Calculated properties

crystal	symmetry	case	theory	bulk modulus B0 [GPa]
NiAs-type titanium monoarsenide	P63/mmc, #194	started as NiAs type	r²SCAN	126